DFT results

Mg3Pd2Zn2Ga4 (space group P-3m1); r2SCAN meta-GGA; interband contribution to ε_2 at 0.5 eV: 105; interband contribution to ε_2 at 0.75 eV: 63; interband contribution to ε_2 at 1 eV: 40; interband contribution to ε_2 at 1.25 eV: 24; interband contribution to ε_2 at 1.5 eV: 19; interband contribution to ε_2 at 2 eV: 13
ordered Hf0.5Zr1.5SnC (space group P3m1); r2SCAN meta-GGA; interband contribution to ε_2 at 0.5 eV: 23; interband contribution to ε_2 at 0.75 eV: 28; interband contribution to ε_2 at 1 eV: 23; interband contribution to ε_2 at 1.25 eV: 18; interband contribution to ε_2 at 1.5 eV: 17; interband contribution to ε_2 at 2 eV: 16
HfTaN (space group P4/nmm); r2SCAN meta-GGA; interband contribution to ε_2 at 3 eV: 7.0; interband contribution to ε_2 at 5 eV: 8.2
SrCu4F12 (space group Im-3); r2SCAN meta-GGA; interband contribution to ε_2 at 0.5 eV: 0.58; interband contribution to ε_2 at 0.75 eV: 0.30; interband contribution to ε_2 at 1 eV: 0.19; interband contribution to ε_2 at 1.25 eV: 0.64; interband contribution to ε_2 at 1.5 eV: 3.4; interband contribution to ε_2 at 2 eV: 1.7
Y2NiCu (space group Amm2); r2SCAN meta-GGA; interband contribution to ε_2 at 3 eV: 9.4; interband contribution to ε_2 at 5 eV: 4.9
Y5Au4Ga (space group P4/mmm); r2SCAN meta-GGA; interband contribution to ε_2 at 3 eV: 8.5; interband contribution to ε_2 at 5 eV: 6.0
CaNi2P4 (space group I4/mmm); r2SCAN meta-GGA; interband contribution to ε_2 at 0.5 eV: 36; interband contribution to ε_2 at 0.75 eV: 22; interband contribution to ε_2 at 1 eV: 14; interband contribution to ε_2 at 1.25 eV: 11; interband contribution to ε_2 at 1.5 eV: 14; interband contribution to ε_2 at 2 eV: 13
Ni3AgSb8 (space group R-3); r2SCAN meta-GGA; interband contribution to ε_2 at 3 eV: 19; interband contribution to ε_2 at 5 eV: 5.1
Sr3CaPd (space group C2/m); r2SCAN meta-GGA; interband contribution to ε_2 at 3 eV: 2.4; interband contribution to ε_2 at 5 eV: 1.6
ScPtIn (space group Pnma); r2SCAN meta-GGA; interband contribution to ε_2 at 0.5 eV: 50; interband contribution to ε_2 at 0.75 eV: 49; interband contribution to ε_2 at 1 eV: 38; interband contribution to ε_2 at 1.25 eV: 27; interband contribution to ε_2 at 1.5 eV: 23; interband contribution to ε_2 at 2 eV: 17
PtVS2 (space group R-3m); r2SCAN meta-GGA; interband contribution to ε_2 at 0.5 eV: 44; interband contribution to ε_2 at 0.75 eV: 39; interband contribution to ε_2 at 1 eV: 33; interband contribution to ε_2 at 1.25 eV: 30; interband contribution to ε_2 at 1.5 eV: 23; interband contribution to ε_2 at 2 eV: 15
RhPtGe2 (space group P2_1/m); r2SCAN meta-GGA; interband contribution to ε_2 at 0.5 eV: 4.6; interband contribution to ε_2 at 0.75 eV: 8.0; interband contribution to ε_2 at 1 eV: 15; interband contribution to ε_2 at 1.25 eV: 17; interband contribution to ε_2 at 1.5 eV: 21; interband contribution to ε_2 at 2 eV: 21
Y2Mg3Ga4 (space group Cmce); r2SCAN meta-GGA; interband contribution to ε_2 at 3 eV: 14; interband contribution to ε_2 at 5 eV: 5.5
Tm3Mg2Al2 (space group Cmmm); r2SCAN meta-GGA; interband contribution to ε_2 at 3 eV: 10; interband contribution to ε_2 at 5 eV: 6.5
Ta5Nb6Mo (space group Cmmm); r2SCAN meta-GGA; interband contribution to ε_2 at 3 eV: 19; interband contribution to ε_2 at 5 eV: 22
SnTaV2O8 (space group Cmmm); r2SCAN+U; interband contribution to ε_2 at 3 eV: 1.8; interband contribution to ε_2 at 5 eV: 3.8
ScPdAuZn (space group F-43m); r2SCAN meta-GGA; interband contribution to ε_2 at 3 eV: 8.2; interband contribution to ε_2 at 5 eV: 7.1
PrV2Al20 (space group Fd-3m); r2SCAN meta-GGA; interband contribution to ε_2 at 3 eV: 20; interband contribution to ε_2 at 5 eV: 8.1
AgNb2Se2S4 (space group C2/m); r2SCAN+rVV10; interband contribution to ε_2 at 3 eV: 7.0; interband contribution to ε_2 at 5 eV: 12
SrGaGe2 (space group P-3m1); r2SCAN meta-GGA; interband contribution to ε_2 at 0.5 eV: 6.2; interband contribution to ε_2 at 0.75 eV: 5.5; interband contribution to ε_2 at 1 eV: 5.2; interband contribution to ε_2 at 1.25 eV: 5.8; interband contribution to ε_2 at 1.5 eV: 12; interband contribution to ε_2 at 2 eV: 19
Sc4HfRu5 (space group P4/mmm); r2SCAN meta-GGA; interband contribution to ε_2 at 0.5 eV: 34; interband contribution to ε_2 at 0.75 eV: 12; interband contribution to ε_2 at 1 eV: 4.4; interband contribution to ε_2 at 1.25 eV: 2.7; interband contribution to ε_2 at 1.5 eV: 6.8; interband contribution to ε_2 at 2 eV: 11
HfRhSn (space group P-62c); r2SCAN meta-GGA; interband contribution to ε_2 at 3 eV: 16; interband contribution to ε_2 at 5 eV: 12
Sc3ZrRu2 (space group P4/mmm); r2SCAN meta-GGA; interband contribution to ε_2 at 3 eV: 13; interband contribution to ε_2 at 5 eV: 11
Pd4Pt3 (space group C2/m); r2SCAN meta-GGA; interband contribution to ε_2 at 0.5 eV: 190; interband contribution to ε_2 at 0.75 eV: 89; interband contribution to ε_2 at 1 eV: 59; interband contribution to ε_2 at 1.25 eV: 41; interband contribution to ε_2 at 1.5 eV: 33; interband contribution to ε_2 at 2 eV: 21